First-principles data

- P at the Σ7 (321)[-111] symmetric tilt grain boundary in bcc W, substituting for W 0.6 Å from the boundary plane, one solute atom per 0.94 nm²: r2SCAN (remark: this method missed its lab check) segregation energy ΔE$_{seg}$ from a bulk W substitutional site (negative if bound) -1.98 eV